SevenNet-l3i5 (machine-learned potential) run on CaSc2ZrO6 (I-42m) finished: formation enthalpy = -3.1 eV per atom
LAK run on KScSTe (R3m) finished: formation enthalpy = -1.7 eV per atom